First-principles data

With r²SCAN+rVV10, we obtain for one Ne atom in a-SiO2 with a low mass density (saddle point at a single cell's diffusion bottleneck, whose center is 2.95 Å from the closest atom of the guest-free glass, closest contact d(Ne–O) = 2.96 Å) (remark: the glass is a bond-switching model; the top is approximate, as no saddle converged) a Bader charge of Ne of -0.01 e, a largest displacement of an atom of the glass of 0.01 Å and a strain energy of the glass of 0.00 eV.